Simulation summary

transition-state theory on ωB97M(2)//PBE0-D3(BJ) gives the gas-phase reaction Li(OtBu) → Li(OH) + Me2C=CH2 (remark: not checked against measurements) a log10 of the high-pressure rate constant in s⁻¹ (200 °C) of -13.7, a log10 of the high-pressure rate constant in s⁻¹ (300 °C) of -8.9 and a log10 of the high-pressure rate constant in s⁻¹ (400 °C) of -5.4.
transition-state theory on PBE0-D3(BJ) predicts that the gas-phase reaction BCl2(NHtBu) → BCl2(NH2) + Me2C=CH2 (remark: not checked against measurements) has a log10 of the high-pressure rate constant in s⁻¹ (200 °C) of -17.5, a log10 of the high-pressure rate constant in s⁻¹ (300 °C) of -11.9 and a log10 of the high-pressure rate constant in s⁻¹ (400 °C) of -8.0.
transition-state theory on ωB97M-V//PBE0-D3(BJ) gives the gas-phase reaction SiH3(tBu) → SiH2 + isobutane (remark: not checked against measurements) a log10 of the high-pressure rate constant in s⁻¹ (200 °C) of -18.4, a log10 of the high-pressure rate constant in s⁻¹ (300 °C) of -12.7 and a log10 of the high-pressure rate constant in s⁻¹ (400 °C) of -8.8.
transition-state theory on ωB97M-V//PBE0-D3(BJ) gives the gas-phase reaction Hf(NMe2)3(OtBu) → Hf(NMe2)3(OH) + Me2C=CH2 (remark: not checked against measurements) a log10 of the high-pressure rate constant in s⁻¹ (200 °C) of -15.3, a log10 of the high-pressure rate constant in s⁻¹ (300 °C) of -10.2 and a log10 of the high-pressure rate constant in s⁻¹ (400 °C) of -6.7.